First-principles data

According to r2SCAN+rVV10, K2NpO2Cl4 (C2/m, monoclinic) has a sizes of spin moments (with spin-orbit coupling, Np) of 0.74 μB and a net spin moment (with spin-orbit coupling) of 0.93 μB per formula unit.

At the DFT-r2SCAN level, LaSc2S4 (Cmcm, orthorhombic) shows a nearest neighbours (Sc–S) of 2.55 Å and a nearest neighbours (La–S) of 2.87 Å.

At the r2SCAN+rVV10 level, BaPdAgSb2 (P4/nmm, tetragonal) shows a quadrupole coupling size (Pd) of 16.3 MHz, a highest NQR line (Pd) of 4.89 MHz, a field gradient Vzz (Ag) of -2.10 ×10²¹ V/m² and a field gradient's asymmetry (Ag) of 0.00.

According to r2SCAN+rVV10, Rb2SnTe2Se (P-1, triclinic) has an energy above hull of 15 meV/atom, a cohesive energy of 3.04 eV/atom, a density of 4.24 g/cm³ and a formation energy with spin-orbit coupling of -0.903 eV/atom.